Computed values

Within r2SCAN, the (110) surface of chalcopyrite zinc silicon phosphide (outermost layer ZnSiP<sub>2</sub>, subsurface ZnSiP<sub>2</sub>, from the bulk band edges) is found to have an electron affinity of 4.07 eV.
Within r2SCAN, the (10-1) surface of monoclinic CsNdP<sub>4</sub>O<sub>12</sub> (cesium neodymium tetraphosphate) [P2<sub>1</sub>] (outermost layer half a plane of O, subsurface 2 O, half a plane of O and NdP, from the bulk band edges) (remark: 4f levels left out) is found to have an electron affinity of 2.12 eV.